{"formula": "reaction MoHCp(CO)3(g) + 5/2 N2H4(g) → Mo(s) + 5 HCN(g) + 3 CO(g) + 11/2 H2(g)", "xc": "RPBE//rev-vdW-DF2", "remark": "this method missed its lab check, putting depositions too far uphill", "reaction energy (electronic) [eV]": 6.94, "ΔG_rxn (200 °C, each gas at 1 bar) [eV]": -1.42, "ΔG_rxn (300 °C, each gas at 1 bar) [eV]": -2.82, "ΔG_rxn (400 °C, each gas at 1 bar) [eV]": -4.24}